- LuZrCl7 [P-1]: GGA-PBE ΔE_f -2.02 eV atom⁻¹
- yttrium oxysulphide (Y2O2S) [Amm2]: r²SCAN ΔE_f -3.42 eV atom⁻¹
- MnMoN2 [P6_3/mmc]: r²SCAN ΔE_f -0.65 eV atom⁻¹
- Be3Al2C3 [P6_3/mmc]: r²SCAN ΔE_f -0.17 eV atom⁻¹
- PbCd4HfO8 [P2/m]: r²SCAN ΔE_f -1.74 eV atom⁻¹
- WMoReB6 [P3m1]: r²SCAN ΔE_f -0.40 eV atom⁻¹
- Th2Mo3Si4 [P2_1/c]: r²SCAN ΔE_f -0.52 eV atom⁻¹
- LaCrSb2 [P4/nmm]: GGA-PBE ΔE_f -0.59 eV atom⁻¹
- lead metatantalate (PbTa2O6) [P-31m]: HSE ΔE_f -2.59 eV atom⁻¹
- Na2CdH4 [Fd-3m]: r²SCAN ΔE_f -0.12 eV atom⁻¹
- monoclinic CaGe2O5: GGA-PBE ΔE_f -2.05 eV atom⁻¹
- Ba2ThSb4 [C2/m]: r²SCAN ΔE_f -1.00 eV atom⁻¹
- Cs2PbO3 [Cmc21]: GGA-PBE ΔE_f -1.18 eV atom⁻¹
- Cu2MgBr4 [I-42m]: r2SCAN+rVV10 ΔE_f -0.86 eV atom⁻¹
- NaAlTiO4 [P-6]: r²SCAN ΔE_f -3.00 eV atom⁻¹
- BeSe2O5 [C2]: r2SCAN+rVV10 ΔE_f -1.33 eV atom⁻¹
- WON [P2_1/c]: r²SCAN ΔE_f -1.22 eV atom⁻¹
- TmAgTe2 [I-42d]: r2SCAN+rVV10 ΔE_f -0.82 eV atom⁻¹
- scheelite-type strontium molybdate [I4_1/a]: r2SCAN+rVV10 ΔE_f -2.81 eV atom⁻¹ [observed: formation enthalpy -371.3 kcal/mol, or -2.684 eV/atom (298 K)]
- Lu4O5S [P-3m1]: r²SCAN ΔE_f -3.61 eV atom⁻¹
- LiLaS2 [P3m1]: r²SCAN ΔE_f -2.08 eV atom⁻¹
- Lu6MnPb2 [P-62m]: r²SCAN ΔE_f -0.36 eV atom⁻¹
- RbMnPdF6 [I-4m2]: r²SCAN ΔE_f -2.42 eV atom⁻¹
- K2CuAlSb2 [Ibam]: r²SCAN ΔE_f -0.41 eV atom⁻¹
- Ba2HgPb [Fm-3m]: r²SCAN ΔE_f -0.74 eV atom⁻¹
- BaPb3Br4F4 [P4mm]: r2SCAN+rVV10 ΔE_f -2.27 eV atom⁻¹
- MnScF6 [C2/m]: r²SCAN ΔE_f -3.51 eV atom⁻¹
- NaMnCrF6 [P42nm]: r2SCAN+U ΔE_f -3.04 eV atom⁻¹
- lithium cobalt silicate (Li2CoSiO4) [P1]: r2SCAN+U ΔE_f -2.43 eV atom⁻¹
- Li4Ni3F12 [R-3]: r2SCAN+U ΔE_f -2.48 eV atom⁻¹
- La2Pd9Zn2Al6 [R-3m]: GGA-PBE ΔE_f -0.78 eV atom⁻¹
- LiBaSb [P-6m2]: GGA-PBE ΔE_f -0.92 eV atom⁻¹